DFT results

At the r2SCAN level, SrHgSi [P6<sub>3</sub>/mmc] (+0.8% [0001] uniaxial strain) shows a volume of 26.3 Å³ per atom. According to HSE06+D3(BJ), HfPtS3Te [P3m1] has a volume of 21.4 Å³ per atom. According to PET-OMat-S (machine-learned potential), Cu2HgSnSTe2Se [Cm] has a volume of 27.3 Å³ per atom. According to HSE06, Pb<sub>2</sub>Sn<sub>2</sub>SeTe<sub>3</sub> [R3m] ((0001) plane strained biaxially by -0.5%) has a volume of 32.0 Å³ per atom. According to r2SCAN+rVV10, Mo<sub>2</sub>S<sub>2</sub>SeTe [P3m1] has a volume of 20.4 Å³ per atom. At the PBEsol level, Zr<sub>2</sub>ZnC [R-3m] shows a volume of 16.2 Å³ per atom. At the BEEF-vdW level, Cd<sub>4</sub>SnSe<sub>5</sub> [Imm2] shows a volume of 32.3 Å³ per atom. According to SCAN+rVV10, Sn<sub>2</sub>AlNbO<sub>6</sub> [Pmm2] has a volume of 12.4 Å³ per atom.